DFT results

## Au1 Ba8 Bi5 (No. 82)
r2SCAN with spin–orbit coupling results
hole-band spin splitting: 170 meV
spin splitting of the conduction band: 68 meV

## Cu6Zn3As4S12 (P1)
r2SCAN with spin–orbit coupling results
hole-band spin splitting: 0.00 meV
valence-band spin-splitting coefficient α: 0.09 eV Å
spin splitting of the conduction band: 0.00 meV
spin-splitting parameter α of the conduction band: 0.06 eV Å

## (H$_{3}$O)C$_{2}$O$_{2}$Cl$_{2}$F·5H$_{2}$O (No. 2)
r2SCAN with spin–orbit coupling results
hole-band spin splitting: 0.00 meV
valence-band spin-splitting coefficient α: 0.00 eV Å
spin splitting of the conduction band: 0.00 meV
spin-splitting parameter α of the conduction band: 0.00 eV Å

## Br4 Cl3 S1 Ta3 (No. 156)
r2SCAN with spin–orbit coupling results
hole-band spin splitting: 17 meV
valence-band spin-splitting coefficient α: 0.08 eV Å
spin splitting of the conduction band: 8 meV
spin-splitting parameter α of the conduction band: 0.10 eV Å